DFT results

r²SCAN gives ZnPt₂La [#59] a nearest neighbours (Pt–Zn) of 2.59 Å and a nearest neighbours (La–Pt) of 3.11 Å.
r²SCAN+rVV10 gives CsRbB2Br8 [P-3] a calculated band gap of 5.26 eV.
r²SCAN gives TiCs₂O₂S [#63] a field gradient Vzz (Cs) of -5.71 ×10²¹ V/m², a field gradient's asymmetry (Cs) of 0.74, a quadrupole coupling size (Cs) of 0.473 MHz, a highest NQR line (Cs) of 0.096 MHz, a field gradient Vzz (Ti) of 7.83 ×10²¹ V/m² and a field gradient's asymmetry (Ti) of 0.37.
r²SCAN+rVV10 gives InMg₂LiTe₄ [#121] a distance to the next valence band of 0.00 eV.